Na2RhSbSe4 (P2/m), 1 + 1 superlattice / r2SCAN / mean distance from Rh to its 6 nearest neighbours: 2.578 Å / mean distance from Sb to its 6 nearest neighbours: 2.833 Å